Computed values

gas-phase dissociative ionization e⁻ + Ta(NEtMe) → Ta + NEtMe⁺ (rearranged) + 2 e⁻ by B2GP-PLYP-D3(BJ)//ωB97X-D3(BJ) (remark: not checked against measurements; spin-contaminated; an atom's spin-orbit lowering may be too small) -> thermochemical threshold at 0 K 8.75 eV
the gas-phase dissociative ionization e⁻ + GaClBr2 → GaClBr + Br⁺ + 2 e⁻ by PBE0-D3(BJ)//ωB97X-D3(BJ) (remark: not checked against measurements) -> thermochemical threshold at 0 K 15.23 eV